Calculated properties

With r2SCAN meta-GGA, we obtain for EuO4Sb (space group P2/c) a volumetric mass density of 7.05 g cm⁻³ and a cohesive energy of 4.96 eV/atom.

With r2SCAN+rVV10, we obtain for MgCrSiO4 (space group Imma) a volumetric mass density of 4.06 g cm⁻³, a formation energy with respect to competing phases of 146 meV atom⁻¹ and a cohesive energy of 5.78 eV/atom.